Relaxed structures from a DFT study of interstitial O near the interface of amorphous La2O3 on amorphous SiO2

They can include metastable forms and reference structures, such as a clean host or a free molecule. Learned potentials proposed many of the starting structures, and made any amorphous part.

A periodic cell (La36O125Si35, charge -1, net moment 1 μB), relaxed in r2SCAN:
196
Lattice="11 0 0 0 11 0 0 0 26.0342" pbc="T T T"
O 4.569 5.74 0.021
Si 1.361 3.873 0.077
La 4.862 10.435 0.108
O 5.701 8.082 0.269
O 0.925 8.168 0.366
La 1.306 0.855 0.505
O 7.379 10.82 0.573
O 9.944 0.407 0.837
La 8.703 2.973 0.826
O 2.716 3.306 0.846
O 0.104 3.273 0.898
La 10.314 6.399 0.971
O 2.974 10.438 1.12
La 2.803 6.998 1.426
O 6.107 3.212 1.532
O 8.766 4.926 2.246
La 7.218 8.935 2.438
O 5.355 10.526 2.446
O 0.905 6.092 2.637
O 9.475 8.206 2.575
La 6.422 5.276 2.785
O 1.272 0.931 2.941
O 8.582 1.995 2.876
O 4.062 5.643 2.936
La 10.033 0.01 3.325
La 2.639 3.75 3.37
O 2.8 8.268 3.392
La 6.348 1.475 3.461
La 3.083 10.585 3.537
O 6.38 7.44 3.988
O 4.062 2.17 4.125
La 0.104 7.502 4.29
O 7.881 10.206 4.336
La 9.499 3.839 4.392
O 6.887 3.996 4.54
O 0.919 3.571 4.923
O 0.355 9.791 4.877
La 3.998 7.078 4.975
O 10.038 1.55 5.099
O 3.518 4.84 5.607
O 9.99 5.737 5.673
O 6.353 1.377 5.79
La 1.171 1.417 5.897
La 7.459 8.514 6.012
O 2.954 10.669 6.018
O 1.798 7.284 6.064
La 5.277 3.409 6.178
La 8.466 0.962 6.623
La 1.38 5.067 6.773
O 5.268 8.118 6.834
La 1.197 9.309 7.112
O 9.291 8.069 7.42
O 8.76 3.171 7.5
O 10.625 0.134 7.72
O 7.347 10.168 7.661
La 4.817 10.47 7.676
O 1.469 2.769 7.773
La 8.81 5.763 7.977
O 6.255 4.95 8.083
O 4.964 1.971 8.27
O 10.908 5.28 8.658
O 2.763 9.763 8.66
O 2.897 5.393 8.841
La 4.82 6.775 8.994
La 10.522 2.829 9.23
La 6.995 2.94 9.203
La 9.28 9.664 9.175
La 3.163 2.952 9.396
O 5.16 9.125 9.781
O 8.787 1.315 9.912
O 8.667 4.322 10.128
O 8.113 7.302 10.17
La 1.195 6.099 10.472
O 0.127 8.524 10.481
O 1.161 3.665 10.76
O 2.676 1.208 10.931
La 2.935 9.796 10.885
O 6.051 6.471 11.079
O 3.199 7.275 11.146
O 6.523 2.453 11.522
O 8.565 9.928 11.469
O 4.153 3.826 11.551
La 6.507 8.786 11.573
La 8.097 5.424 11.993
La 8.521 1.186 12.17
Si 5.409 3.213 12.405
O 4.99 10.553 12.382
La 2.027 2.579 12.59
O 10.706 6.264 12.646
La 10.29 8.763 12.635
La 4.265 6.105 12.798
O -0.001 1.47 12.953
O 1.589 9.676 13.058
O 8.862 3.423 13.222
O 6.033 4.477 13.185
O 1.974 5.05 13.254
O 4.669 2.095 13.382
O 8.237 7.608 13.396
Si 4.822 0.482 13.662
O 5.718 7.723 13.846
Si 0.594 5.638 13.851
O 9.523 10.704 14.036
O 3.406 0.182 14.412
Si 10.615 0.815 14.401
Si 2.092 10.219 14.475
O 6.151 0.357 14.626
Si 7.149 7.75 14.589
Si 9.462 3.525 14.7
O 10.755 4.535 14.713
O 0.973 6.864 14.92
O 0.939 0.176 15.148
O 9.977 2.076 15.265
O 3.551 6.397 15.439
O 2.519 8.94 15.401
O 7.36 9.134 15.429
O 8.29 4.092 15.7
O 7.401 6.588 15.709
Si 2.244 7.399 15.755
Si 6.727 10.524 15.896
O 5.647 4.752 16.197
Si 7.249 5.134 16.361
Si 4.248 5.433 16.604
O 7.83 0.387 16.718
O 5.464 10.263 16.887
O 3.112 4.327 16.957
O 2.1 7.344 17.375
O 0.985 2.896 17.745
O 4.492 6.41 17.876
Si 8.301 1.154 18.048
O 7.606 5.165 17.964
O 9.911 1.339 18.131
O 7.579 2.596 18.186
Si 2.391 3.556 18.182
Si 3.349 7.437 18.42
Si 5.202 9.898 18.429
O 3.935 8.919 18.532
O 3.424 2.403 18.638
Si 10.767 2.56 18.765
O 9.774 3.839 18.917
Si 8.149 3.949 18.884
O 6.543 9.188 19.049
O 4.845 0.247 19.255
O 7.878 0.375 19.393
O 1.973 4.56 19.395
Si 3.776 1.322 19.785
O 2.881 6.955 19.865
Si 7.603 9.936 20.03
O 0.381 2.185 20.229
O 2.437 0.547 20.259
O 9.041 9.217 20.268
O 7.635 4.062 20.414
Si 2.52 5.545 20.553
O 4.413 2.169 21.014
Si 1.113 1.011 21.088
O 3.852 4.824 21.108
O 0.322 8.207 21.235
O 0.055 10.805 21.173
Si 10.256 9.418 21.349
O 6.804 10.133 21.413
O 1.491 5.936 21.753
Si 4.407 3.531 21.884
Si 7.468 3.805 21.997
Si 1.331 7.484 22.284
O 2.85 8.102 22.271
O 5.891 3.864 22.381
O 1.65 1.533 22.523
O 8.018 2.344 22.473
O 8.178 4.98 22.826
O 9.551 9.428 22.791
Si 6.295 10.086 22.915
O 4.744 9.681 23.124
O 3.51 3.315 23.215
Si 3.857 8.365 23.491
O 6.379 0.55 23.593
O 7.166 9.011 23.747
Si 2.46 2.169 23.786
O 4.879 7.171 23.84
O 0.817 7.752 23.786
Si 7.569 1.644 23.884
O 8.999 7.12 23.999
Si 8.749 8.695 23.964
Si 8.325 5.663 24.288
O 8.803 0.829 24.567
O 1.36 2.969 24.685
O 3.368 1.298 24.797
O 0.939 10.321 24.769
O 7.009 2.719 24.914
O 3.028 8.665 24.863
O 6.874 5.956 24.987
Si 1.319 8.809 24.99
O 9.217 4.89 25.337
Si 5.523 6.807 25.317
O 9.159 9.29 25.405
La 4.867 3.454 25.737
O 1.383 5.449 25.945
Si 8.819 10.823 25.892

A periodic cell (La36O125Si35, charge -1, net moment 1 μB), relaxed in r2SCAN:
196
Lattice="11 0 0 0 11 0 0 0 26.0342" pbc="T T T"
Si 1.367 3.887 0.072
La 4.919 10.426 0.094
O 5.704 8.076 0.259
O 0.946 8.194 0.352
La 1.35 0.86 0.492
O 7.421 10.81 0.575
O 9.987 0.408 0.809
La 8.729 2.981 0.774
O 2.733 3.332 0.83
O 0.122 3.285 0.913
La 10.332 6.437 0.929
O 3.032 10.451 1.106
La 2.824 7.009 1.392
O 6.109 3.25 1.523
O 8.799 4.957 2.184
O 5.4 10.523 2.444
La 7.267 8.955 2.481
O 0.923 6.08 2.592
O 9.536 8.254 2.563
O 8.625 2.023 2.83
La 6.481 5.3 2.789
O 1.3 0.887 2.928
O 4.118 5.702 2.897
La 10.07 0 3.296
La 2.744 3.781 3.348
La 6.377 1.516 3.424
O 2.759 8.275 3.393
La 3.155 10.609 3.516
O 4.059 2.099 4.049
O 6.418 7.456 4.018
La 9.65 3.875 4.233
La 0.225 7.535 4.25
O 7.933 10.233 4.349
O 6.976 4.034 4.536
O 1.016 3.609 4.885
O 0.325 9.796 4.93
O 10.113 1.61 5.031
La 4.046 7.112 4.954
O 3.63 4.86 5.547
O 10 5.776 5.619
O 6.393 1.446 5.725
La 1.231 1.434 5.829
O 2.991 10.655 6.042
O 1.85 7.296 6.081
La 7.478 8.493 6.085
La 5.387 3.459 6.228
La 8.495 0.964 6.502
La 1.519 5.053 6.799
O 5.317 8.131 6.832
La 1.335 9.348 7.134
O 8.815 3.059 7.586
O 7.401 10.248 7.623
O 10.649 0.145 7.744
O 1.529 2.715 7.736
La 8.874 5.57 7.811
O 8.935 7.896 7.821
La 4.893 10.457 7.779
O 6.366 4.895 8.029
O 5.095 1.964 8.297
O 10.99 5.209 8.635
O 3.013 5.237 8.739
O 2.871 9.676 8.708
La 4.936 6.736 9
La 10.617 2.75 9.225
La 9.344 9.788 9.221
La 7.079 2.909 9.297
La 3.223 2.875 9.391
O 5.349 9.112 9.778
O 8.89 1.302 10.069
O 8.637 4.466 10.148
La 1.251 6.009 10.504
O 0.182 8.639 10.491
O 1.207 3.623 10.743
O 3.384 7.085 10.766
O 2.626 1.118 10.859
La 2.809 9.664 10.984
O 6.244 6.553 11.084
O 4.157 3.77 11.541
O 8.583 9.774 11.478
O 6.537 2.408 11.593
La 6.439 8.813 11.697
La 8.056 5.327 12.146
La 8.532 1.094 12.289
Si 5.39 3.175 12.437
O 2.281 7.635 12.505
O 4.84 10.476 12.485
La 2.021 2.45 12.577
O 10.663 6.127 12.607
La 10.462 8.695 12.68
La 4.182 6.119 12.788
O 10.917 1.592 13.081
O 1.501 10.152 13.072
O 5.978 4.449 13.222
O 8.734 3.327 13.303
O 1.911 4.845 13.334
O 4.636 2.048 13.398
O 8.273 7.571 13.403
Si 4.789 0.45 13.744
Si 0.543 5.53 13.845
O 5.741 7.645 13.886
O 9.614 10.646 14.076
Si 10.604 0.838 14.501
O 3.45 0.197 14.631
O 6.192 0.325 14.606
Si 7.185 7.708 14.601
Si 2.053 10.361 14.553
O 10.627 4.508 14.74
Si 9.37 3.471 14.768
O 0.874 6.788 14.904
O 0.943 0.317 15.304
O 2.333 8.946 15.307
O 9.855 2.032 15.372
O 3.48 6.422 15.392
O 7.381 9.111 15.417
O 7.444 6.57 15.739
Si 2.147 7.398 15.682
O 8.192 4.045 15.75
Si 6.744 10.494 15.898
O 5.588 4.8 16.181
Si 7.191 5.13 16.389
Si 4.182 5.477 16.569
O 7.837 0.354 16.729
O 3.058 4.367 16.943
O 5.469 10.24 16.873
O 2.042 7.386 17.315
O 0.939 2.927 17.747
O 4.436 6.467 17.827
O 7.527 5.153 17.995
Si 8.287 1.143 18.055
O 9.893 1.335 18.168
O 7.549 2.576 18.187
Si 2.357 3.572 18.163
Si 3.281 7.481 18.367
Si 5.172 9.906 18.416
O 3.877 8.96 18.505
O 3.392 2.406 18.584
Si 10.735 2.577 18.777
O 9.724 3.843 18.928
Si 8.099 3.934 18.891
O 6.497 9.182 19.058
O 4.827 0.269 19.227
O 7.849 0.363 19.395
O 1.972 4.552 19.406
Si 3.754 1.348 19.749
O 2.82 6.981 19.813
Si 7.579 9.922 20.022
O 2.421 0.573 20.244
O 0.362 2.212 20.239
O 9.024 9.207 20.25
O 7.576 4.041 20.417
Si 2.516 5.572 20.532
O 4.387 2.22 20.965
Si 1.097 1.026 21.078
O 3.87 4.886 21.091
O 0.038 10.815 21.143
O 0.318 8.222 21.219
Si 10.245 9.426 21.323
O 6.801 10.125 21.416
O 1.493 5.953 21.741
Si 4.382 3.567 21.859
Si 7.436 3.798 22
Si 1.331 7.5 22.266
O 2.856 8.111 22.253
O 5.862 3.852 22.406
O 1.629 1.528 22.522
O 8.007 2.342 22.468
O 8.155 4.979 22.812
O 9.541 9.44 22.767
Si 6.295 10.088 22.916
O 4.742 9.695 23.121
O 3.457 3.352 23.17
Si 3.866 8.367 23.471
O 6.379 0.549 23.6
Si 2.448 2.187 23.768
O 4.909 7.187 23.806
O 0.817 7.775 23.769
O 7.168 9.025 23.76
Si 7.574 1.638 23.88
Si 8.754 8.701 23.945
O 8.994 7.124 23.967
Si 8.326 5.667 24.267
O 8.815 0.828 24.555
O 1.348 2.968 24.688
O 3.384 1.335 24.772
O 3.042 8.651 24.849
O 0.977 10.34 24.751
O 7.022 2.713 24.914
O 6.883 5.953 24.987
Si 1.337 8.824 24.969
O 9.239 4.899 25.302
Si 5.528 6.811 25.292
O 9.193 9.287 25.382
La 4.877 3.468 25.706
O 1.383 5.461 25.917
Si 8.855 10.818 25.88
O 4.545 5.748 25.994

A periodic cell (La36O125Si35, charge -2), relaxed in r2SCAN:
196
Lattice="11 0 0 0 11 0 0 0 26.0342" pbc="T T T"
O 4.578 5.753 0.001
Si 1.365 3.897 0.063
La 4.859 10.467 0.116
O 5.685 8.107 0.247
O 0.93 8.196 0.36
La 1.298 0.888 0.503
O 7.373 10.829 0.544
O 9.936 0.429 0.823
O 2.708 3.31 0.835
La 8.707 3.006 0.851
O 0.103 3.3 0.873
La 10.319 6.415 0.993
O 2.97 10.49 1.112
La 2.818 7.025 1.435
O 6.109 3.217 1.518
O 8.765 4.926 2.265
La 7.19 8.948 2.436
O 5.359 10.572 2.43
O 9.426 8.181 2.522
O 0.917 6.173 2.654
La 6.413 5.298 2.765
O 1.256 0.964 2.92
O 8.57 1.999 2.877
O 4.043 5.613 2.917
La 10.033 0.017 3.32
O 3.012 8.323 3.331
La 2.596 3.751 3.39
La 6.352 1.497 3.478
La 3.078 10.619 3.547
O 6.384 7.432 3.972
O 4.045 2.159 4.147
La 10.954 7.465 4.333
O 7.885 10.15 4.347
La 9.387 3.789 4.529
O 6.814 4.019 4.517
O 0.367 9.757 4.794
O 0.852 3.598 4.925
La 3.993 7.066 4.97
O 10.012 1.504 5.1
O 3.481 4.81 5.583
O 9.876 5.76 5.67
O 6.477 1.445 5.781
La 1.162 1.414 5.921
O 1.762 7.265 5.967
La 7.475 8.468 6
O 2.933 10.677 6.027
La 5.242 3.386 6.171
La 8.532 0.866 6.706
La 1.369 5.077 6.763
O 5.274 8.081 6.809
La 1.133 9.275 7.076
O 9.49 8.162 7.288
O 8.809 3.158 7.428
O 10.76 0.232 7.646
O 7.326 10.072 7.655
La 4.793 10.384 7.699
O 1.5 2.809 7.752
O 6.22 4.929 8.1
La 8.815 5.865 8.075
O 4.946 1.931 8.232
O 10.915 5.304 8.644
O 2.772 9.51 8.602
O 2.876 5.395 8.828
La 4.782 6.771 9.024
La 7.006 2.918 9.115
La 10.535 2.825 9.176
La 9.283 9.462 9.247
La 3.183 2.955 9.372
O 8.791 1.318 9.842
O 5.161 9.103 9.76
O 8.428 7.357 10.049
O 8.657 4.31 10.063
La 1.182 6.086 10.477
O 0.296 8.734 10.547
O 1.157 3.675 10.737
La 2.764 9.731 10.848
O 2.621 1.185 10.855
O 5.916 6.497 11.141
O 3.122 7.268 11.163
O 6.497 2.447 11.442
O 4.124 3.813 11.533
La 6.477 8.782 11.544
O 8.535 9.965 11.498
La 8.062 5.539 11.838
La 8.53 1.234 12.101
Si 5.405 3.207 12.356
O 4.923 10.497 12.383
La 2.03 2.566 12.542
O 10.723 6.317 12.626
La 10.278 8.805 12.653
La 4.266 6.102 12.798
O 10.98 1.504 12.922
O 6.027 4.458 13.148
O 1.563 9.719 13.1
O 8.848 3.501 13.155
O 4.672 2.069 13.323
O 1.937 5.023 13.281
O 8.224 7.621 13.383
Si 4.802 0.462 13.635
Si 0.572 5.668 13.845
O 5.703 7.747 13.866
O 9.521 10.741 14.041
O 3.402 0.215 14.439
Si 10.596 0.873 14.38
Si 2.071 10.279 14.503
O 6.138 0.349 14.596
Si 9.412 3.587 14.643
Si 7.143 7.767 14.578
O 10.676 4.628 14.726
O 0.963 6.906 14.908
O 0.928 0.27 15.15
O 9.943 2.142 15.217
O 3.529 6.459 15.445
O 7.378 9.148 15.424
O 2.467 9.005 15.454
O 8.226 4.094 15.665
O 7.4 6.617 15.713
Si 2.215 7.449 15.759
Si 6.725 10.535 15.868
O 5.615 4.798 16.179
Si 7.223 5.157 16.337
Si 4.223 5.484 16.594
O 7.816 0.414 16.692
O 3.09 4.376 16.949
O 5.466 10.268 16.87
O 2.074 7.371 17.383
O 0.977 2.928 17.732
O 7.582 5.178 17.944
O 4.476 6.446 17.878
Si 8.292 1.176 18.02
O 9.902 1.367 18.1
O 7.564 2.612 18.177
Si 2.379 3.594 18.169
Si 3.33 7.471 18.417
Si 5.195 9.921 18.411
O 3.919 8.953 18.529
O 3.418 2.442 18.617
Si 10.754 2.586 18.742
O 9.759 3.862 18.896
Si 8.133 3.969 18.866
O 6.528 9.209 19.047
O 4.84 0.281 19.224
O 7.882 0.39 19.366
O 1.962 4.587 19.393
Si 3.775 1.357 19.76
O 2.869 6.987 19.863
Si 7.599 9.959 20.015
O 2.434 0.584 20.235
O 0.363 2.206 20.208
O 9.036 9.235 20.25
O 7.63 4.083 20.4
Si 2.515 5.573 20.548
O 4.417 2.202 20.987
Si 1.108 1.038 21.066
O 3.853 4.854 21.09
O 0.059 10.822 21.141
O 0.314 8.225 21.224
Si 10.253 9.44 21.331
O 6.81 10.175 21.4
O 1.491 5.961 21.752
Si 4.407 3.559 21.867
Si 7.468 3.827 21.985
Si 1.325 7.511 22.279
O 2.841 8.137 22.258
O 5.889 3.892 22.363
O 1.641 1.561 22.501
O 8.014 2.365 22.459
O 8.183 4.999 22.812
O 9.547 9.466 22.769
Si 6.294 10.118 22.902
O 4.744 9.707 23.092
O 3.503 3.34 23.187
Si 3.851 8.399 23.478
O 6.373 0.58 23.581
O 7.166 9.039 23.726
Si 2.455 2.195 23.768
O 4.865 7.198 23.822
O 0.813 7.781 23.779
Si 7.568 1.67 23.878
O 9.001 7.148 23.95
Si 8.75 8.722 23.942
Si 8.329 5.696 24.271
O 8.802 0.845 24.545
O 1.361 3.004 24.661
O 3.365 1.322 24.77
O 3.026 8.706 24.847
O 0.931 10.35 24.754
O 7.012 2.749 24.902
O 6.876 6.003 24.953
Si 1.315 8.841 24.986
O 9.212 4.931 25.331
Si 5.517 6.832 25.297
O 9.166 9.312 25.38
La 4.862 3.463 25.746
O 1.395 5.473 25.943
Si 8.817 10.842 25.876

A periodic cell (La36O125Si35), relaxed in r2SCAN:
196
Lattice="11 0 0 0 11 0 0 0 26.0342" pbc="T T T"
Si 1.347 3.907 0.041
La 4.904 10.448 0.063
O 5.694 8.094 0.266
O 0.925 8.22 0.352
La 1.339 0.886 0.468
O 7.406 10.841 0.556
La 8.721 2.993 0.747
O 9.966 0.454 0.786
O 2.721 3.357 0.79
O 0.11 3.323 0.908
La 10.321 6.447 0.876
O 3.02 10.467 1.088
La 2.811 7.045 1.361
O 6.063 3.278 1.496
O 8.785 4.981 2.152
O 5.386 10.561 2.428
O 9.521 8.286 2.538
La 7.261 8.995 2.459
O 0.917 6.11 2.55
La 6.458 5.349 2.713
O 8.591 2.048 2.825
O 1.296 0.935 2.909
O 4.105 5.737 2.901
La 10.059 0.043 3.261
La 2.725 3.832 3.285
La 6.328 1.576 3.371
O 2.753 8.299 3.367
La 3.143 10.614 3.475
O 6.411 7.49 3.992
O 4.005 2.151 4.064
La 9.617 3.917 4.197
La 0.214 7.577 4.18
O 7.957 10.237 4.368
O 6.935 4.093 4.486
O 0.99 3.686 4.814
La 4.046 7.137 4.935
O 0.375 9.849 4.856
O 10.131 1.649 5.007
O 3.601 4.909 5.577
O 9.988 5.808 5.612
La 1.284 1.498 5.695
O 6.381 1.482 5.677
O 1.824 7.335 6.022
La 7.493 8.486 6.048
O 3.02 10.691 6.042
La 5.381 3.509 6.174
La 8.469 0.985 6.427
La 1.455 5.118 6.725
O 5.339 8.144 6.83
La 1.336 9.393 7.048
O 8.758 3.096 7.542
O 1.56 2.768 7.624
O 7.419 10.265 7.59
O 10.666 0.177 7.743
La 4.909 10.465 7.719
La 8.846 5.599 7.793
O 8.977 7.929 7.803
O 6.291 4.938 8.056
O 5.095 1.967 8.252
O 10.957 5.202 8.594
O 2.933 9.449 8.626
O 2.931 5.39 8.826
La 4.85 6.848 9.03
La 10.635 2.711 9.076
La 9.336 9.825 9.157
La 3.235 2.927 9.274
La 7.049 2.943 9.258
O 5.371 9.141 9.769
O 8.929 1.314 9.975
O 8.6 4.511 10.136
La 1.26 5.983 10.451
O 1.194 3.596 10.649
O 0.263 8.631 10.597
O 2.606 1.108 10.699
La 2.757 9.713 10.859
O 6.217 6.614 11.137
O 3.288 7.244 11.101
O 4.317 3.688 11.36
O 8.581 9.824 11.439
O 6.622 2.288 11.57
La 6.419 8.91 11.708
La 8.105 5.364 12.111
La 8.644 1.166 12.198
Si 5.466 3.099 12.349
La 2.089 2.488 12.445
O 4.737 10.467 12.43
O 10.645 6.175 12.692
La 10.336 8.781 12.693
La 4.425 6.117 12.765
O 2.289 4.992 12.878
O 0.052 1.528 13.047
O 6.062 4.384 13.125
O 1.559 9.808 13.103
O 4.667 2.031 13.338
O 8.835 3.382 13.284
O 8.246 7.619 13.41
Si 4.75 0.427 13.699
O 1.397 4.505 13.933
O 5.727 7.726 13.933
Si 0.199 5.646 14.101
O 9.552 10.751 14.057
O 3.374 0.24 14.546
Si 10.627 0.875 14.482
O 6.132 0.2 14.564
Si 7.18 7.706 14.634
Si 2.055 10.284 14.55
Si 9.232 3.497 14.83
O 0.808 6.937 14.926
O 10.171 4.835 15.041
O 0.905 0.208 15.266
O 9.96 2.128 15.338
O 3.377 6.395 15.384
O 2.444 8.95 15.401
O 7.398 9.06 15.523
O 7.423 6.443 15.639
O 7.911 3.813 15.728
Si 2.119 7.424 15.751
Si 6.702 10.458 15.905
O 5.463 4.793 16.128
Si 7.071 5.045 16.351
Si 4.078 5.466 16.573
O 7.765 0.395 16.69
O 5.426 10.214 16.878
O 2.96 4.372 16.971
O 1.978 7.367 17.367
O 0.873 2.922 17.764
O 4.379 6.465 17.813
O 7.441 5.107 17.944
Si 8.216 1.13 18.051
O 9.82 1.343 18.131
O 7.456 2.543 18.247
Si 2.288 3.561 18.195
Si 3.239 7.47 18.402
Si 5.126 9.888 18.426
O 3.823 8.952 18.52
O 3.344 2.407 18.593
Si 10.658 2.569 18.778
O 9.641 3.834 18.922
Si 8.015 3.923 18.892
O 6.441 9.142 19.064
O 4.784 0.259 19.223
O 7.817 0.299 19.365
O 1.907 4.534 19.444
Si 3.713 1.339 19.749
O 2.793 6.959 19.842
Si 7.544 9.87 20.015
O 2.372 0.575 20.235
O 0.28 2.19 20.236
O 8.989 9.156 20.245
O 7.496 4.088 20.413
Si 2.481 5.551 20.559
O 4.359 2.201 20.966
Si 1.041 1.013 21.067
O 3.851 4.869 21.078
O 10.999 10.788 21.122
O 0.293 8.197 21.222
Si 10.213 9.397 21.312
O 6.776 10.095 21.411
O 1.478 5.941 21.78
Si 4.35 3.551 21.854
Si 7.39 3.822 21.996
Si 1.309 7.496 22.278
O 2.833 8.113 22.262
O 7.987 2.372 22.449
O 5.82 3.837 22.43
O 1.575 1.522 22.51
O 8.1 5.014 22.8
O 9.512 9.429 22.758
Si 6.276 10.091 22.911
O 4.722 9.702 23.133
O 3.406 3.352 23.153
Si 3.846 8.372 23.475
O 6.364 0.564 23.571
Si 2.401 2.183 23.747
O 4.893 7.195 23.817
O 0.791 7.788 23.777
O 7.146 9.04 23.777
Si 7.559 1.652 23.854
O 8.971 7.135 24
Si 8.732 8.711 23.951
Si 8.299 5.674 24.263
O 8.801 0.84 24.524
O 1.307 2.966 24.675
O 0.96 10.36 24.743
O 3.348 1.339 24.751
O 7.009 2.717 24.902
O 3.021 8.658 24.854
O 6.865 5.954 25.008
Si 1.317 8.844 24.965
O 9.223 4.888 25.273
Si 5.516 6.827 25.301
O 9.184 9.31 25.38
La 4.86 3.492 25.646
O 1.368 5.481 25.877
Si 8.84 10.845 25.857
O 4.537 5.766 26.014

A periodic cell (La36O125Si35), relaxed in r2SCAN:
196
Lattice="11 0 0 0 11 0 0 0 26.0342" pbc="T T T"
Si 1.383 3.907 0.085
O 4.644 5.774 0.114
La 4.877 10.484 0.091
O 5.735 8.137 0.283
O 0.933 8.197 0.376
La 1.317 0.898 0.483
O 7.391 10.869 0.586
O 9.947 0.461 0.849
La 8.728 3.012 0.844
O 0.122 3.313 0.905
O 2.73 3.337 0.865
La 10.325 6.425 0.97
O 2.999 10.519 1.135
La 2.813 7.042 1.429
O 6.08 3.211 1.521
O 8.749 4.921 2.29
La 7.23 8.985 2.423
O 9.488 8.224 2.535
O 5.377 10.576 2.466
La 6.372 5.308 2.701
O 0.909 6.174 2.663
O 8.568 2.028 2.936
O 1.262 0.988 2.963
O 4.012 5.632 2.964
La 10.055 0.056 3.305
La 6.303 1.558 3.43
La 2.548 3.794 3.395
O 2.921 8.333 3.365
La 3.101 10.628 3.524
O 6.377 7.441 3.91
O 3.972 2.164 4.196
La 0.007 7.519 4.294
O 8.005 10.08 4.43
La 9.301 3.852 4.533
O 6.764 3.978 4.474
O 0.425 9.833 4.862
O 0.772 3.748 4.964
La 4.013 7.085 4.956
O 10.034 1.559 5.093
O 3.522 4.83 5.627
O 9.362 6.092 5.602
O 6.442 1.363 5.764
La 1.179 1.441 5.857
La 7.608 8.255 5.909
O 1.744 7.263 5.983
O 2.957 10.62 6.103
La 5.258 3.378 6.18
La 8.517 0.775 6.593
La 1.487 5.077 6.842
O 5.395 8.007 6.769
La 1.203 9.258 7.13
O 9.684 8.198 7.326
O 8.787 3.092 7.399
O 10.808 0.217 7.647
O 7.403 9.969 7.628
La 4.933 10.335 7.596
O 1.553 2.765 7.72
O 6.214 4.876 8.139
O 4.997 1.84 8.224
La 8.791 5.876 8.202
O 10.925 5.264 8.63
O 2.991 9.141 8.566
O 2.907 5.315 8.852
La 4.764 6.735 9.015
La 10.553 2.764 9.112
La 7.032 2.858 9.111
La 9.336 9.553 9.277
La 3.224 2.845 9.371
O 5.133 9.15 9.725
O 8.853 1.242 9.844
O 8.477 7.366 10.042
O 8.665 4.287 10.078
La 1.22 5.958 10.523
O 0.343 8.851 10.517
O 1.174 3.581 10.701
O 2.623 1.09 10.825
La 2.744 9.685 10.894
O 5.944 6.512 11.125
O 3.131 7.219 11.165
O 6.524 2.386 11.434
O 4.139 3.755 11.505
O 8.532 9.933 11.498
La 6.49 8.759 11.573
La 8.072 5.479 11.907
La 8.572 1.222 12.129
Si 5.42 3.15 12.332
O 4.898 10.429 12.393
La 2.05 2.511 12.542
O 10.709 6.287 12.62
La 10.289 8.781 12.666
La 4.286 6.063 12.812
O 0.019 1.472 12.949
O 6.045 4.415 13.105
O 1.575 9.676 13.099
O 8.866 3.466 13.168
O 1.928 4.995 13.196
O 4.682 2.019 13.296
O 8.22 7.618 13.358
Si 4.802 0.414 13.64
Si 0.582 5.634 13.829
O 5.721 7.723 13.84
O 9.533 10.711 14.012
O 3.386 0.202 14.426
Si 10.614 0.829 14.401
Si 2.083 10.229 14.514
O 6.137 0.303 14.592
Si 7.154 7.75 14.581
Si 9.436 3.549 14.663
O 10.714 4.574 14.708
O 0.995 6.866 14.878
O 0.922 0.19 15.17
O 9.951 2.096 15.223
O 3.548 6.4 15.43
O 2.511 8.95 15.43
O 7.384 9.128 15.423
O 8.252 4.074 15.666
O 7.423 6.58 15.681
Si 2.242 7.399 15.753
Si 6.731 10.515 15.886
O 5.638 4.772 16.173
Si 7.243 5.133 16.346
Si 4.243 5.444 16.606
O 7.824 0.409 16.687
O 5.482 10.247 16.889
O 3.111 4.338 16.96
O 2.091 7.331 17.37
O 0.982 2.913 17.738
O 7.601 5.164 17.946
O 4.491 6.424 17.873
Si 8.296 1.162 18.029
O 9.906 1.355 18.105
O 7.569 2.6 18.193
Si 2.386 3.57 18.186
Si 3.341 7.447 18.416
Si 5.2 9.9 18.433
O 3.922 8.932 18.52
O 3.419 2.419 18.645
Si 10.761 2.57 18.752
O 9.766 3.847 18.913
Si 8.143 3.957 18.881
O 6.527 9.185 19.079
O 4.844 0.258 19.245
O 7.885 0.363 19.365
O 1.968 4.574 19.4
Si 3.783 1.336 19.786
O 2.877 6.973 19.865
Si 7.603 9.943 20.035
O 0.376 2.192 20.215
O 2.447 0.565 20.277
O 9.039 9.223 20.291
O 7.633 4.088 20.414
Si 2.522 5.561 20.553
O 4.433 2.185 21.012
Si 1.113 1.03 21.084
O 3.862 4.842 21.095
O 0.338 8.226 21.246
O 0.059 10.821 21.177
Si 10.265 9.432 21.356
O 6.816 10.178 21.424
O 1.51 5.955 21.766
Si 4.42 3.553 21.872
Si 7.473 3.839 21.998
Si 1.349 7.503 22.29
O 2.872 8.119 22.291
O 5.896 3.893 22.391
O 1.637 1.567 22.525
O 8.021 2.378 22.483
O 8.183 5.014 22.835
O 9.577 9.445 22.808
Si 6.317 10.106 22.927
O 3.518 3.341 23.205
O 4.769 9.694 23.16
Si 3.87 8.382 23.516
O 6.398 0.566 23.624
O 7.188 9.022 23.749
Si 2.463 2.201 23.773
O 0.837 7.777 23.796
Si 7.58 1.678 23.894
O 4.873 7.177 23.89
O 9.032 7.143 24.045
Si 8.771 8.718 23.979
Si 8.343 5.687 24.299
O 8.823 0.874 24.576
O 1.381 3.009 24.692
O 3.369 1.33 24.791
O 0.945 10.35 24.787
O 7.019 2.748 24.931
O 3.039 8.702 24.887
O 6.899 5.99 25.009
Si 1.327 8.835 24.996
O 9.226 4.902 25.352
Si 5.556 6.844 25.352
O 9.167 9.332 25.419
La 4.866 3.485 25.698
Si 8.829 10.867 25.895
O 1.409 5.485 25.968
